{"formula": "Al2O3 on the As-terminated In0.5Ga0.5As(001) surface", "case": "Ga atom (bonded to 1 S at 2.28 Å and 3 As at 2.49 to 2.54 Å; bonded to the added S; 2.5 Å into the In0.5Ga0.5As from the interface) at an As dangling bond (backed by one As, one Ga and one In) with S in place of the As (charge -2; 1.0 Å into the In0.5Ga0.5As from the interface) in a stack", "xc": "r²SCAN ΔSCF on HSE06 geometries", "remark": "atoms' shifts narrowly missed their lab check; one small model of the interface; the alloy is an ordered stand-in; includes a wider rearrangement of the stack", "Ga 2p binding energy shift with respect to the same atom without the defect [eV]": -0.56}
{"formula": "zinc-blende GaP", "sg": "F-43m", "case": "Te on P's site next to a vacancy of P, charge 0, atom: Ga with 2 P at 2.40 Å, 1 Ga at 2.61 Å and 1 Te at 2.99 Å, 1.9 Å from the defect", "xc": "HSE06 ΔSCF on r²SCAN geometries", "remark": "such values missed their lab check, which had only other elements; one k-point can split like atoms by about 0.3 eV", "Ga 2p core-level shift relative to the perfect crystal [eV]": 0.03}
{"formula": "non-crystalline In–Ga–Zn oxide with [In]:[Ga]:[Zn] = 1:3:6", "case": "Ga atom (with a share of the trapped electrons; neighbours O at 1.88, 1.94, 1.98 and 2.15 Å; nearest metal In at 2.59 Å; 2.0 Å from the defect) at an O vacancy holding one H (charge -1; as H on metal; the missing O was bonded to 1 In, 1 Ga and 2 Zn; nearest metals Zn at 1.9 Å, Zn at 2.0 Å, Ga at 2.0 Å, In at 2.2 Å and Zn at 2.8 Å)", "xc": "r²SCAN ΔSCF", "remark": "not checked against measurements; a learned potential made the glass; it may ionize in a larger cell; metals trap two of the electrons, and in HSE06 such forms are almost never as stable as charge +1; without the cell's charged background, about 0.2 eV higher per unit of positive charge", "Ga 2p XPS binding energy shift vs. the mean over Ga atoms in the defect-free film [eV]": -0.77}
{"formula": "amorphous In-Ga oxide (In:Ga = 1:5)", "case": "Ga atom (neighbours O at 1.89, 1.90, 1.94, 2.03, 2.14 and 2.35 Å; nearest metal Ga at 2.84 Å; 2.49 Å from the defect) at interstitial H (charge +1; as a hydroxyl; nearest metals Ga at 2.3 Å, Ga at 2.5 Å, Ga at 2.5 Å, Ga at 2.7 Å and Ga at 3.2 Å)", "xc": "r²SCAN ΔSCF", "remark": "not checked against measurements; a learned potential made the glass; without the cell's charged background, about 0.2 eV higher per unit of positive charge", "Ga 2p XPS binding energy shift vs. the mean over Ga atoms in the defect-free film [eV]": 0.25}
{"formula": "non-crystalline In–Ga–Zn oxide with [In]:[Ga]:[Zn] = 3:2:1", "case": "Ga atom (with a share of the trapped electrons; neighbours O at 1.89, 1.93 and 1.93 Å; nearest metal Zn at 2.51 Å; 1.71 Å from the defect) at an O vacancy (charge 0; the missing O was bonded to 1 Ga and 3 Zn; nearest metals Zn at 1.6 Å, Ga at 1.7 Å, Zn at 2.3 Å, Zn at 2.5 Å and In at 3.2 Å)", "xc": "r²SCAN ΔSCF", "remark": "not checked against measurements; a learned potential made the glass", "Ga 2p XPS binding energy shift vs. the mean over Ga atoms in the defect-free film [eV]": -0.74}
{"formula": "amorphous gallium zinc oxide with an atomic Ga:Zn ratio of 1:5", "case": "Ga atom (neighbours O at 1.84, 1.84 and 1.85 Å; H at 1.67 Å; nearest metal Zn at 3.04 Å; 1.67 Å from the defect) at an O vacancy holding one H (charge +1; as H on metal; the missing O was bonded to 1 Ga and 2 Zn; nearest metals Ga at 1.7 Å, Zn at 1.9 Å, Zn at 2.1 Å, Ga at 3.2 Å and Zn at 3.2 Å)", "xc": "LAK ΔSCF on r²SCAN geometries", "remark": "not checked against measurements; a learned potential made the glass; without the cell's charged background, about 0.2 eV higher per unit of positive charge", "Ga 2p XPS binding energy shift vs. the mean over Ga atoms in the defect-free film [eV]": 0.51}
{"formula": "non-crystalline In–Ga–Zn oxide with [In]:[Ga]:[Zn] = 3:1:1", "case": "Ga atom (neighbours O at 1.82, 1.84, 1.84 and 1.88 Å; nearest metal Ga at 3.08 Å), defect-free, quenched sample 6", "xc": "LAK ΔSCF on r²SCAN geometries", "remark": "not checked against measurements; a learned potential made the glass", "Ga 2p XPS binding energy shift vs. the mean over Ga atoms in the defect-free film [eV]": -0.24}
{"formula": "non-crystalline In–Ga–Zn oxide with [In]:[Ga]:[Zn] = 1:4:1", "case": "Ga atom (neighbours O at 1.77, 1.80 and 1.82 Å; nearest metal Zn at 3.12 Å; 2.39 Å from the defect) at an O vacancy (charge +2; the missing O was bonded to 1 In, 1 Ga and 1 Zn; nearest metals Ga at 2.4 Å, Zn at 2.6 Å, In at 2.6 Å, Ga at 2.8 Å and Ga at 2.9 Å)", "xc": "HSE06 ΔSCF on r²SCAN geometries", "remark": "not checked against measurements; a learned potential made the glass; without the cell's charged background, about 0.2 eV higher per unit of positive charge", "Ga 2p XPS binding energy shift vs. the mean over Ga atoms in the defect-free film [eV]": 1.49}